Computed values

We ran r2SCAN+rVV10 on In3SnTe4 [I4/mmm] and found that its electrons per atom (filled shells, Te 5s) is 1.7, its band centre from the Fermi level (filled shells, Te 5s) is -11.63 eV, its electrons per atom (filled shells, Te 5p) is 4.2 and its band centre from the Fermi level (filled shells, Te 5p) is -3.25 eV. When monoclinic C5H6N4O3 [#14] is calculated with r2SCAN+rVV10, the electrons per atom (filled shells, N 2p) is 3.2 and the band centre from the valence band top (filled shells, N 2p) is -5.96 eV. We ran r²SCAN on orthorhombic DyPt2Si [#62] and found that its electrons per atom (filled shells, Dy 5d) is 2.2, its band centre from the Fermi level (filled shells, Dy 5d) is -3.35 eV, its electrons per atom (filled shells, Pt 5d) is 9.0, its band centre from the Fermi level (filled shells, Pt 5d) is -3.95 eV, its electrons per atom (filled shells, Si 3p) is 2.9 and its band centre from the Fermi level (filled shells, Si 3p) is -4.46 eV. We ran r²SCAN on tetragonal ScPd2Sb [#139] and found that its electrons per atom (filled shells, Sb 5p) is 3.7 and its band centre from the Fermi level (filled shells, Sb 5p) is -4.13 eV.